Within DD-PBE0 on HSE06 geometries, the Ge_i defect in elemental silicon-I (charge +1, spin 1/2, about C3v symmetry, nucleus: Si with 4 Si at 2.35 to 2.36 Å, 4.51 Å from the atom with the most spin, mean of 3 alike) (remark: this charge is never the stable one; probably depends on the cell's size; the isotropic part lacks core polarization) is found to have an isotropic hyperfine constant a(²⁹Si) of -59.2 MHz and a b(²⁹Si) (A∥ = a + 2b) of -1.20 MHz.